Calculated properties

HSE06 predicts that phosphorus at the silicon position neighboring a vacancy on the silicon sublattice (PSi–VSi) in 4H-silicon carbide (P63mc, hexagonal) (4H polytype, charge -1, spin 1, on the hexagonal site of Si and the quasi-cubic site of Si, about Cs symmetry) has a N↑ − N↓ summed over all C atoms of 1.90 electrons, a N↑ − N↓ summed over all P atoms of 0.00 electrons and a N↑ − N↓ summed over all Si atoms of 0.10 electrons.